DFT results

[the bands' velocities (r²SCAN, with PBEsol's spin-orbit correction)] TiTa2C3 (Immm): r2SCAN plasma energy including any spin-orbit correction = 6.71 eV
[GW (G₀W₀@r²SCAN)] Zr3GeO8 (I-42m), start: r²SCAN: calculated energy gap = 6.15 eV
[r²SCAN+rVV10] ABW-type RbAlSiO4: magnetic moment per atom = 0.00 μB/atom
[hybrid DFT (HSE06)] Y2ScN3 (P-3m1): a-axis lattice thermal conductivity at 300 K (BTE, HSE06) = 12.77 W/(m K), bb component of the lattice thermal conductivity tensor at 300 K (BTE with HSE06 force constants) = 12.77 W/(m K), lattice thermal conductivity along the c axis at 300 K (BTE, HSE06) = 12.04 W/(m K), mean free path above which phonons carry half of the heat at 300 K (Boltzmann transport, HSE06) = 22.0 nm, isotropic average of κl at 300 K in the absence of isotopic disorder (HSE06 Boltzmann transport calculation) = 12.53 W/(m K), four-phonon scattering rate normalized to the total rate for heat-carrying phonons at 300 K (BTE at the HSE06 level) = 8.4 %
[r²SCAN+rVV10] (11-20)-oriented In3AsS3 surface (R3m): E_surf = 0.30 J/m2
[r²SCAN+rVV10] Mg2NbN2 (P-3m1): E_form = -0.95 eV/atom
[DFT (r2SCAN)] Ga2SnTe (I-42d): optical dielectric constant calculated with r2SCAN = 16.76
[DFT (r2SCAN)] TiVO3 (R-3): magnetic moment per atom = 0.00 μB/atom
[a calculation of effective masses (r²SCAN on HSE06's structure, without spin-orbit coupling)] Zn3BeSe4 (P-43m): splitting between the spin-up and spin-down conduction band minima = 0.00 eV, interband spacing to the next-higher band at the electron band edge = 0.95 eV, smallest energy separation to the next band among states near the valence band maximum = 0.00 eV, lowest hole effective mass in any crystal direction = 0.76 m_e, mh* along the heaviest direction = 0.76 m_e, absolute VBM offset between spin channels = 0.00 eV
[Meep, on r²SCAN+U with the gap of HSE06] SrY2Cu2O6 (I4/mmm): 193 nm extinction ratio as a wire-grid polarizer = 9.3 dB, transmission of the wire grid at 193 nm = 56 %
[DFT (r2SCAN)] (110)-oriented LiPbInO4 surface (Imma): ionisation energy = 6.46 eV
[DFT (r2SCAN)] Cu2CdGeTe3S (Cm): shear modulus G = 24 GPa, modulus of elasticity in tension = 63 GPa
[DFT (r2SCAN)] ZrCoSn (P-62m): highest magnetic moment on any atom = 1.33 μ_B, net magnetization = 0.00 T, unsigned degree of spin polarisation at EF = 0.00 %, energy advantage of parallel spin alignment over the best alternative arrangement = -90 meV per magnetic atom
[r²SCAN+rVV10] BaBS3 (P21/c): V/N = 27.5 Å^3/atom
[DFT (r2SCAN)] SrPd3P2 (C2/m), (31-2) surface: E_vac − EF = 3.75 eV
[DFT (r2SCAN)] zirconium monogermanide (ZrGe) (Cmcm): E_form = -0.86 eV/atom